Calculated properties

interstitial H near the interface of amorphous Al2O3 on amorphous SiO2, 3.5 Å into the amorphous SiO2 from interface 2, bonded to 1 O at charge +1, bonded to 2 Al at charge -1; r2SCAN (remark: one site in one model; a metastable level in HSE06; its depth differs with its charge; the same calculation in HSE06 missed its lab check); transition level above valence band of amorphous Al2O3 (0/-1) 1.37 eV